Calculated properties

formula  case  functional  remark  quadrupole coupling C_Q of ¹⁷O [MHz]
amorphous InGaZnO4 quenched at 270 K/ps  O atom (bonded to 2 In and 1 Zn at 1.93 to 2.11 Å), defect-free, melt-quenched sample 2  HSE06 on r2SCAN geometries  such values missed their lab check; a learned potential made the glass  5.73